Calculated properties

Calculations on KReP₂ in #194 with DFT-HSE06 yield a calculated minimum direct energy gap of 1.42 eV.

With DFT-r2SCAN, we obtain for KInCl₃ in #149 a calculated minimum direct energy gap of 3.58 eV.

Calculations on Te₃O₅F₂ in #4 with r2SCAN+rVV10 yield a calculated minimum direct energy gap of 3.64 eV.

With r2SCAN+rVV10, we obtain for Rb₃In₂P₃ in #189 a calculated minimum direct energy gap of 0.79 eV.